Q: What does r2SCAN+rVV10 give for C14H10O2 (P-1)?
A: The mean atoms-in-molecules (AIM) basin volume for C is 9.5 Å³, the mean atoms-in-molecules (AIM) basin volume for H is 6.4 Å³ and the mean atoms-in-molecules (AIM) basin volume for O is 19.3 Å³.

Q: What does r²SCAN give for Sr(OH)2 (Pnma)?
A: The mean atoms-in-molecules (AIM) basin volume for Sr is 17.1 Å³, the mean atoms-in-molecules (AIM) basin volume for O is 17.9 Å³ and the mean atoms-in-molecules (AIM) basin volume for H is 2.6 Å³.

Q: What does r²SCAN give for Sc5Ni4Ir (P4/mmm)?
A: The mean atoms-in-molecules (AIM) basin volume for Sc is 10.5 Å³, the mean atoms-in-molecules (AIM) basin volume for Ni is 20.2 Å³ and the mean atoms-in-molecules (AIM) basin volume for Ir is 24.3 Å³.

Q: What does r²SCAN give for Rb2KZn2F7 (I4/mmm)?
A: The mean atoms-in-molecules (AIM) basin volume for Rb is 24.4 Å³, the mean atoms-in-molecules (AIM) basin volume for K is 17.6 Å³, the mean atoms-in-molecules (AIM) basin volume for Zn is 8.4 Å³ and the mean atoms-in-molecules (AIM) basin volume for F is 14.1 Å³.

Task: estimate the r2SCAN+U result for RbBaCrO4 (Pnma).
Answer: mean atoms-in-molecules (AIM) basin volume for Rb 24.0 Å³, mean atoms-in-molecules (AIM) basin volume for Ba 23.9 Å³, mean atoms-in-molecules (AIM) basin volume for Cr 7.5 Å³ and mean atoms-in-molecules (AIM) basin volume for O 16.4 Å³

Q: What does r²SCAN give for Ni2RuGa3 (P4/mmm)?
A: The mean atoms-in-molecules (AIM) basin volume for Ni is 12.2 Å³, the mean atoms-in-molecules (AIM) basin volume for Ru is 16.0 Å³ and the mean atoms-in-molecules (AIM) basin volume for Ga is 11.5 Å³.

Q: What does r²SCAN give for La3Ga4Si2 (C2/m)?
A: The mean atoms-in-molecules (AIM) basin volume for La is 23.8 Å³, the mean atoms-in-molecules (AIM) basin volume for Ga is 21.7 Å³ and the mean atoms-in-molecules (AIM) basin volume for Si is 24.0 Å³.

Q: What does r2SCAN+U give for MnSb2O6 (P321)?
A: The mean atoms-in-molecules (AIM) basin volume for Mn is 10.1 Å³, the mean atoms-in-molecules (AIM) basin volume for Sb is 9.0 Å³ and the mean atoms-in-molecules (AIM) basin volume for O is 13.1 Å³.

Q: What does r2SCAN+U give for MgMnAu2O6 (C2/c)?
A: The mean atoms-in-molecules (AIM) basin volume for Mg is 4.5 Å³, the mean atoms-in-molecules (AIM) basin volume for Mn is 6.9 Å³, the mean atoms-in-molecules (AIM) basin volume for Au is 16.5 Å³ and the mean atoms-in-molecules (AIM) basin volume for O is 12.1 Å³.

Task: estimate the r²SCAN result for ScZr2Ni4Ge2Si2 (Immm).
Answer: mean atoms-in-molecules (AIM) basin volume for Sc 11.1 Å³, mean atoms-in-molecules (AIM) basin volume for Zr 13.2 Å³, mean atoms-in-molecules (AIM) basin volume for Ni 13.2 Å³, mean atoms-in-molecules (AIM) basin volume for Ge 20.4 Å³ and mean atoms-in-molecules (AIM) basin volume for Si 14.5 Å³

Task: estimate the r2SCAN+rVV10 result for Sn4TeS3 (Pm).
Answer: mean atoms-in-molecules (AIM) basin volume for Sn 24.1 Å³, mean atoms-in-molecules (AIM) basin volume for Te 34.9 Å³ and mean atoms-in-molecules (AIM) basin volume for S 27.7 Å³

Task: estimate the r²SCAN result for HfTi2Fe4As4 (Pm).
Answer: mean atoms-in-molecules (AIM) basin volume for Hf 13.7 Å³, mean atoms-in-molecules (AIM) basin volume for Ti 10.6 Å³, mean atoms-in-molecules (AIM) basin volume for Fe 12.8 Å³ and mean atoms-in-molecules (AIM) basin volume for As 21.4 Å³

Q: What does r²SCAN give for La2Ir4GeAs3 (P-4m2)?
A: The mean atoms-in-molecules (AIM) basin volume for La is 20.1 Å³, the mean atoms-in-molecules (AIM) basin volume for Ir is 20.7 Å³, the mean atoms-in-molecules (AIM) basin volume for Ge is 14.1 Å³ and the mean atoms-in-molecules (AIM) basin volume for As is 16.3 Å³.

Task: estimate the r2SCAN+rVV10 result for C17H14BrMnN2O4S (P-1).
Answer: mean atoms-in-molecules (AIM) basin volume for Br 37.3 Å³

Q: What does r2SCAN+rVV10 give for AgCdScBr6 (P-31c)?
A: The mean atoms-in-molecules (AIM) basin volume for Ag is 20.3 Å³, the mean atoms-in-molecules (AIM) basin volume for Cd is 16.8 Å³, the mean atoms-in-molecules (AIM) basin volume for Sc is 10.4 Å³ and the mean atoms-in-molecules (AIM) basin volume for Br is 34.1 Å³.

Task: estimate the r2SCAN+rVV10 result for CuC4NH3I (P-1).
Answer: mean atoms-in-molecules (AIM) basin volume for Cu 14.3 Å³, mean atoms-in-molecules (AIM) basin volume for C 9.9 Å³, mean atoms-in-molecules (AIM) basin volume for N 13.0 Å³, mean atoms-in-molecules (AIM) basin volume for H 6.0 Å³ and mean atoms-in-molecules (AIM) basin volume for I 41.6 Å³